First-principles data

| Formula | Functional | Formation energy [eV per atom] |
|---|---|---|
| langasite-type calcium gallogermanate | r²SCAN | -2.3 |